Simulation summary

Q: What does r2SCAN meta-GGA give for YTiN2 (space group P3)?
A: The formation energy is -1.86 eV per atom.

Q: What does r2SCAN meta-GGA give for NaSrNi2Ti8N12 (space group C2/m)?
A: The volume is 10.9 Å³ per atom.

Q: What does r2SCAN meta-GGA give for Co4NiIr5 (space group Amm2)?
A: The shear modulus is 143 GPa and the Young's modulus is 369 GPa.

Task: estimate the r2SCAN+U result for Cu5FeSc4Ga2O13 (space group P-6m2).
Answer: calculated least direct gap 1.32 eV

Task: estimate the r2SCAN meta-GGA result for Ti8Si (space group R32).
Answer: formation energy -0.13 eV per atom

Q: What does r2SCAN+rVV10 give for V2O5 (space group P2_1/c)?
A: The magnetic moment is 0.00 μB per atom.

Task: estimate the r2SCAN meta-GGA result for Ti7Ni4SiB12(001) surface (space group Pmmm) (ISPIN = 1).
Answer: surface energy 2.02 J/m²

Task: estimate the r2SCAN meta-GGA result for NaPd2Al (space group P4/mmm).
Answer: shear modulus 34.5 GPa and Young's modulus 90 GPa

Task: estimate the r2SCAN meta-GGA result for MnPd4AlB2 (space group P-3m1).
Answer: volume 13.4 Å³ per atom

Task: estimate the HSE06 hybrid DFT result for SiO2 (space group Pnma).
Answer: calculated band gap 7.45 eV
When SiO2 (phase not stated) is measured, the band gap is 9.0 eV (indirect).

Q: What does r2SCAN meta-GGA give for Sn3Si3Bi (space group P3)?
A: The density is 5.24 g/cm³, the energy above competing phases is 70 meV/atom, the cohesive energy is 3.65 eV/atom and the states at Fermi level is 0.03 per eV per atom.

Q: What does r2SCAN+rVV10 give for RhSiSe3Cl (space group Cm)?
A: The formation energy is -0.71 eV per atom.

Q: What does r2SCAN meta-GGA give for Nb8Mn12Be3Zn (space group P2/m)?
A: The calculated band gap is 0.00 eV.

Q: What does r2SCAN meta-GGA give for Cr4Co7Ga3 (space group R-3m)?
A: The formation energy is -0.02 eV per atom.

Q: What does r2SCAN meta-GGA give for CoSnO3 (space group R3c)?
A: The shear modulus is 81 GPa and the Young's modulus is 212 GPa.

Task: estimate the r2SCAN+rVV10 result for SbF3 (space group Cm) (ISPIN = 1).
Answer: formation energy -2.50 eV per atom
As measured, SbF3 (orthorhombic, Ama2) has a formation enthalpy of -915.5 kJ/mol, or -2.372 eV/atom (298 K).